Relaxed structures from a DFT study of the etch step *In + *OH + HCl(g) → *In-Cl + H2O(g) (HCl turning OH into H2O; once the site has reacted with 1 HCl) on bare bixbyite In2O3(111)

They can include metastable forms, forms that only their symmetry keeps from distorting, and reference structures, such as a clean host or a free molecule. Many lattices were held, and may come from another functional. Learned potentials proposed many of the starting structures, and made any amorphous part.

A slab (2 Cl, 2 H, 48 In and 72 O atoms), relaxed in r2SCAN+rVV10 with the first 40 atoms held:
124
Lattice="14.3236 0 0 -7.1618 12.4046 0 0 0 25" pbc="T T F"
O -0.072 6.263 6
O 1.769 9.211 6
O -1.705 9.331 6
O 3.417 6.011 6.369
O -3.668 6.436 6.37
O 0.243 12.359 6.369
O 10.505 0.03 6.508
O 8.788 2.981 6.468
O 1.933 3.287 6.508
O 5.347 3.3 6.468
O 7.343 6.12 6.468
O 9.039 9.083 6.508
In -0.003 8.268 6.784
In 6.966 1.944 6.857
In 9.152 5.06 6.857
In 5.36 5.396 6.857
In -1.804 5.543 6.966
In 3.259 8.071 6.965
In -1.463 11.191 6.966
In 10.611 2.016 7.104
In 3.6 2.203 7.105
In 1.517 5.307 7.093
In 7.267 8.181 7.105
In -3.327 8.433 7.094
In 1.802 11.065 7.093
In 0.326 2.225 7.333
In -5.4 11.005 7.333
In 5.066 11.575 7.333
O 1.904 0.682 7.372
O 12.775 1.308 7.37
O 6.798 10.41 7.373
O 5.116 0.781 7.595
O 11.085 4.04 7.595
O 5.277 7.579 7.595
O -0.346 4.232 7.854
O 3.665 9.989 7.854
O -3.326 10.585 7.854
O 1.596 7.308 8.069
O -1.633 7.364 8.07
O 0.03 10.133 8.069
O 7.21 2.213 8.959
O 5.449 5.049 8.964
O 8.805 5.17 8.957
O 10.524 1.817 9.24
O 3.475 2.388 9.239
O 7.489 8.206 9.241
O 1.926 4.868 9.388
O -3.923 8.294 9.368
O 1.979 11.642 9.358
O 0.286 1.972 9.487
O -5.603 11.142 9.482
O 5.286 11.677 9.478
In 2.052 0.834 9.822
In 5.358 1.281 9.781
In 10.53 3.99 9.765
In 5.6 7.11 9.752
In 6.853 10.217 9.823
In 12.562 1.336 9.903
In -0.007 4.128 9.994
In 7.159 4.145 9.987
In -3.579 10.334 9.976
In 3.574 10.348 9.982
In 1.742 6.927 10.133
In -2.048 7.439 10.122
In 0.302 10.458 10.135
In 8.699 1.156 10.166
In 3.787 4.279 10.216
In 8.973 6.978 10.204
O -0.308 6.28 10.504
O 1.916 9.003 10.523
O -1.587 9.521 10.474
O -1.941 3.374 10.636
O 5.185 9.017 10.571
O -3.259 12.375 10.59
O 6.823 0.064 10.746
O 10.859 5.881 10.731
O 3.803 6.454 10.741
O 5.509 3.123 11.008
O 8.867 3.271 10.993
O 7.096 6.082 11.008
O 1.654 0.937 11.879
O 7.079 10.561 11.909
O 12.657 0.879 11.987
O 0.333 4.03 12.126
O -3.847 10.101 12.106
O 3.598 10.692 12.126
O 9.054 0.76 12.228
O 3.234 4.226 12.384
O 9.2 7.499 12.366
O 0.344 10.241 12.471
In -0.325 6.047 12.649
O 1.543 6.983 12.632
O -1.914 7.586 12.611
In -1.767 9.669 12.62
In 2.099 9.154 12.696
In 5.36 9.509 12.778
In 7.16 0.038 12.942
In -1.55 2.95 12.909
In 10.725 6.074 12.869
In 3.686 6.249 12.877
In -3.795 12.253 12.87
In 1.805 2.745 13.024
In 8.626 9.493 12.997
In 0.054 0.04 13.094
In 10.909 0.187 13.111
In 8.951 2.887 13.096
In 5.189 3.195 13.12
In 7.355 6.317 13.115
O 6.993 2.14 13.506
O -1.937 4.98 13.481
O 8.978 4.984 13.516
O 5.528 5.29 13.509
O 3.818 8.238 13.487
O -1.85 11.584 13.463
O 3.664 1.837 13.626
O 6.922 8.322 13.609
O 10.881 2.261 13.658
O 0.062 1.992 13.98
O -5.465 11.363 13.951
O 5.44 11.422 14.08
Cl 1.977 11.589 14.857
H 5.422 11.304 15.047
H 3.416 11.154 16.462
Cl 4.508 10.898 17.124

A slab (2 Cl, 48 In and 71 O atoms), relaxed in r2SCAN+rVV10 with the first 40 atoms held:
121
Lattice="14.3236 0 0 -7.1618 12.4046 0 0 0 25" pbc="T T F"
O -0.072 6.263 6
O 1.769 9.211 6
O -1.705 9.331 6
O 3.417 6.011 6.369
O -3.668 6.436 6.37
O 0.243 12.359 6.369
O 10.505 0.03 6.508
O 8.788 2.981 6.468
O 1.933 3.287 6.508
O 5.347 3.3 6.468
O 7.343 6.12 6.468
O 9.039 9.083 6.508
In -0.003 8.268 6.784
In 6.966 1.944 6.857
In 9.152 5.06 6.857
In 5.36 5.396 6.857
In -1.804 5.543 6.966
In 3.259 8.071 6.965
In -1.463 11.191 6.966
In 10.611 2.016 7.104
In 3.6 2.203 7.105
In 1.517 5.307 7.093
In 7.267 8.181 7.105
In -3.327 8.433 7.094
In 1.802 11.065 7.093
In 0.326 2.225 7.333
In -5.4 11.005 7.333
In 5.066 11.575 7.333
O 1.904 0.682 7.372
O 12.775 1.308 7.37
O 6.798 10.41 7.373
O 5.116 0.781 7.595
O 11.085 4.04 7.595
O 5.277 7.579 7.595
O -0.346 4.232 7.854
O 3.665 9.989 7.854
O -3.326 10.585 7.854
O 1.596 7.308 8.069
O -1.633 7.364 8.07
O 0.03 10.133 8.069
O 5.437 5.03 8.949
O 7.213 2.201 8.957
O 8.804 5.147 8.961
O 3.472 2.388 9.229
O 7.477 8.21 9.241
O 10.527 1.813 9.251
O -3.912 8.294 9.343
O 1.936 4.857 9.364
O 1.984 11.639 9.398
O 0.298 1.972 9.479
O -5.61 11.142 9.489
O 5.292 11.665 9.492
In 5.601 7.098 9.742
In 2.061 0.83 9.806
In 5.347 1.288 9.758
In 10.541 4.01 9.795
In 12.581 1.34 9.864
In 6.873 10.212 9.893
In 0.001 4.126 9.981
In 7.152 4.132 9.981
In -3.582 10.324 9.986
In 3.581 10.339 9.988
In 1.736 6.911 10.122
In -2.053 7.434 10.137
In 0.288 10.451 10.133
In 8.703 1.155 10.183
In 3.789 4.278 10.197
In 8.974 6.969 10.18
O -0.295 6.257 10.461
O 1.898 9.01 10.519
O -1.578 9.554 10.506
O -1.928 3.357 10.631
O 5.178 9.007 10.587
O -3.251 12.379 10.578
O 6.824 0.068 10.721
O 3.795 6.46 10.725
O 10.85 5.883 10.774
O 5.505 3.106 11.004
O 8.858 3.215 10.996
O 7.045 6.042 10.987
O 1.661 0.949 11.859
O 12.716 0.876 11.958
O 7.055 10.542 12.007
O 0.338 4.032 12.112
O -3.867 10.119 12.097
O 9.093 7.51 12.226
O 3.608 10.685 12.179
O 8.999 0.694 12.338
O 3.226 4.22 12.353
O -1.854 7.589 12.453
In -0.343 6.039 12.615
O 1.539 6.955 12.594
O 0.359 10.27 12.62
In 2.071 9.099 12.66
In -1.82 9.648 12.682
In 5.375 9.419 12.778
In 7.027 0.089 12.86
In 10.955 0.257 12.942
In -1.543 3.004 12.898
In 3.679 6.23 12.861
In -3.819 12.247 12.861
In 1.806 2.751 13.015
In 10.7 6.26 12.997
In 0.104 0.048 13.08
In 8.931 2.942 13.106
In 5.167 3.212 13.113
In 7.349 6.321 13.09
In 8.715 9.419 13.198
O 6.976 2.155 13.506
O -1.962 5.02 13.462
O 8.965 5.009 13.506
O 5.51 5.29 13.505
O 3.788 8.216 13.479
O -1.886 11.59 13.478
O 3.661 1.84 13.617
O 10.872 2.276 13.582
O 6.908 8.289 13.67
O 0.056 2.005 13.955
O -5.462 11.396 13.972
Cl 5.25 11.471 14.696
Cl -3.863 8.179 14.841

A slab (2 Cl, 2 H, 48 In and 72 O atoms), relaxed in r2SCAN+rVV10 with the first 40 atoms held:
124
Lattice="14.3236 0 0 -7.1618 12.4046 0 0 0 25" pbc="T T F"
O -0.072 6.263 6
O 1.769 9.211 6
O -1.705 9.331 6
O 3.417 6.011 6.369
O -3.668 6.436 6.37
O 0.243 12.359 6.369
O 10.505 0.03 6.508
O 8.788 2.981 6.468
O 1.933 3.287 6.508
O 5.347 3.3 6.468
O 7.343 6.12 6.468
O 9.039 9.083 6.508
In -0.003 8.268 6.784
In 6.966 1.944 6.857
In 9.152 5.06 6.857
In 5.36 5.396 6.857
In -1.804 5.543 6.966
In 3.259 8.071 6.965
In -1.463 11.191 6.966
In 10.611 2.016 7.104
In 3.6 2.203 7.105
In 1.517 5.307 7.093
In 7.267 8.181 7.105
In -3.327 8.433 7.094
In 1.802 11.065 7.093
In 0.326 2.225 7.333
In -5.4 11.005 7.333
In 5.066 11.575 7.333
O 1.904 0.682 7.372
O 12.775 1.308 7.37
O 6.798 10.41 7.373
O 5.116 0.781 7.595
O 11.085 4.04 7.595
O 5.277 7.579 7.595
O -0.346 4.232 7.854
O 3.665 9.989 7.854
O -3.326 10.585 7.854
O 1.596 7.308 8.069
O -1.633 7.364 8.07
O 0.03 10.133 8.069
O 7.21 2.213 8.959
O 5.449 5.048 8.963
O 8.805 5.17 8.957
O 10.524 1.817 9.239
O 3.475 2.387 9.239
O 7.489 8.206 9.241
O 1.925 4.868 9.388
O -3.923 8.294 9.367
O 1.979 11.642 9.358
O 0.286 1.972 9.488
O -5.603 11.142 9.482
O 5.286 11.677 9.478
In 2.051 0.834 9.823
In 5.358 1.281 9.781
In 10.53 3.989 9.765
In 5.6 7.11 9.752
In 6.853 10.217 9.822
In 12.562 1.336 9.903
In -0.008 4.128 9.994
In 7.159 4.145 9.987
In -3.58 10.334 9.976
In 3.573 10.347 9.982
In 1.742 6.927 10.133
In -2.048 7.438 10.121
In 0.302 10.457 10.135
In 8.698 1.155 10.165
In 3.786 4.279 10.215
In 8.973 6.978 10.204
O -0.308 6.28 10.504
O 1.916 9.003 10.522
O -1.587 9.521 10.473
O -1.941 3.373 10.636
O 5.185 9.017 10.571
O -3.259 12.375 10.59
O 6.822 0.063 10.746
O 10.859 5.881 10.731
O 3.803 6.454 10.74
O 5.509 3.123 11.008
O 8.866 3.27 10.993
O 7.096 6.082 11.007
O 1.652 0.935 11.88
O 7.082 10.561 11.908
O 12.658 0.879 11.987
O 0.333 4.029 12.126
O -3.847 10.1 12.106
O 3.598 10.692 12.125
O 9.052 0.759 12.229
O 3.233 4.227 12.383
O 9.2 7.498 12.366
O 0.343 10.241 12.471
In -0.325 6.047 12.649
O 1.542 6.983 12.632
O -1.914 7.586 12.61
In -1.768 9.668 12.619
In 2.098 9.156 12.697
In 5.361 9.509 12.776
In 7.157 0.038 12.94
In -1.55 2.95 12.91
In 10.724 6.073 12.869
In 3.685 6.249 12.876
In -3.796 12.252 12.87
In 1.805 2.744 13.023
In 8.626 9.491 12.998
In 0.054 0.039 13.097
In 10.909 0.187 13.109
In 8.95 2.886 13.095
In 5.188 3.196 13.12
In 7.354 6.317 13.115
O 6.992 2.141 13.505
O -1.937 4.98 13.481
O 8.977 4.983 13.515
O 5.527 5.291 13.508
O 3.819 8.238 13.484
O -1.852 11.583 13.463
O 3.664 1.837 13.625
O 6.922 8.321 13.609
O 10.88 2.261 13.658
O 0.063 1.992 13.98
O -5.465 11.362 13.952
O 5.442 11.42 14.078
Cl 1.983 11.584 14.857
H 5.423 11.295 15.044
H 3.424 11.095 16.442
Cl 4.514 10.825 17.103

A slab (2 Cl, 2 H, 48 In and 72 O atoms), relaxed in r2SCAN+rVV10 with the first 40 atoms held:
124
Lattice="14.3236 0 0 -7.1618 12.4046 0 0 0 25" pbc="T T F"
O -0.072 6.263 6
O 1.769 9.211 6
O -1.705 9.331 6
O 3.417 6.011 6.369
O -3.668 6.436 6.37
O 0.243 12.359 6.369
O 10.505 0.03 6.508
O 8.788 2.981 6.468
O 1.933 3.287 6.508
O 5.347 3.3 6.468
O 7.343 6.12 6.468
O 9.039 9.083 6.508
In -0.003 8.268 6.784
In 6.966 1.944 6.857
In 9.152 5.06 6.857
In 5.36 5.396 6.857
In -1.804 5.543 6.966
In 3.259 8.071 6.965
In -1.463 11.191 6.966
In 10.611 2.016 7.104
In 3.6 2.203 7.105
In 1.517 5.307 7.093
In 7.267 8.181 7.105
In -3.327 8.433 7.094
In 1.802 11.065 7.093
In 0.326 2.225 7.333
In -5.4 11.005 7.333
In 5.066 11.575 7.333
O 1.904 0.682 7.372
O 12.775 1.308 7.37
O 6.798 10.41 7.373
O 5.116 0.781 7.595
O 11.085 4.04 7.595
O 5.277 7.579 7.595
O -0.346 4.232 7.854
O 3.665 9.989 7.854
O -3.326 10.585 7.854
O 1.596 7.308 8.069
O -1.633 7.364 8.07
O 0.03 10.133 8.069
O 7.21 2.214 8.959
O 5.449 5.049 8.964
O 8.805 5.17 8.958
O 10.524 1.817 9.24
O 3.475 2.388 9.239
O 7.489 8.206 9.24
O 1.925 4.868 9.389
O -3.923 8.293 9.367
O 1.979 11.643 9.358
O 0.286 1.972 9.488
O -5.602 11.142 9.482
O 5.287 11.677 9.478
In 2.051 0.834 9.822
In 5.358 1.282 9.78
In 10.53 3.99 9.765
In 5.601 7.11 9.752
In 6.854 10.217 9.822
In 12.562 1.336 9.904
In -0.008 4.128 9.994
In 7.159 4.145 9.988
In -3.579 10.334 9.976
In 3.573 10.347 9.982
In 1.742 6.927 10.134
In -2.048 7.438 10.122
In 0.302 10.457 10.135
In 8.699 1.156 10.166
In 3.787 4.28 10.216
In 8.973 6.978 10.204
O -0.308 6.28 10.504
O 1.917 9.003 10.523
O -1.587 9.52 10.473
O -1.941 3.373 10.637
O 5.186 9.016 10.571
O -3.259 12.375 10.59
O 6.822 0.064 10.745
O 10.859 5.881 10.731
O 3.803 6.454 10.74
O 5.508 3.123 11.009
O 8.867 3.27 10.994
O 7.096 6.082 11.008
O 1.653 0.937 11.879
O 7.082 10.561 11.907
O 12.656 0.879 11.988
O 0.333 4.029 12.127
O -3.846 10.1 12.105
O 3.598 10.693 12.124
O 9.052 0.76 12.23
O 3.234 4.227 12.384
O 9.2 7.498 12.367
O 0.342 10.242 12.47
In -0.326 6.047 12.65
O 1.542 6.984 12.632
O -1.914 7.586 12.612
In -1.767 9.668 12.62
In 2.098 9.157 12.698
In 5.361 9.51 12.776
In 7.156 0.04 12.939
In -1.55 2.949 12.911
In 10.724 6.073 12.87
In 3.685 6.25 12.877
In -3.796 12.253 12.869
In 1.805 2.745 13.024
In 8.627 9.492 12.997
In 0.055 0.039 13.094
In 10.908 0.186 13.112
In 8.951 2.887 13.097
In 5.188 3.197 13.121
In 7.355 6.318 13.115
O 6.992 2.141 13.506
O -1.937 4.98 13.482
O 8.978 4.983 13.517
O 5.528 5.292 13.51
O 3.818 8.239 13.484
O -1.851 11.584 13.463
O 3.664 1.838 13.626
O 6.922 8.322 13.609
O 10.88 2.259 13.662
O 0.063 1.991 13.98
O -5.464 11.363 13.951
O 5.444 11.418 14.078
Cl 1.987 11.58 14.858
H 5.428 11.277 15.04
H 3.418 10.977 16.409
Cl 4.498 10.637 17.055
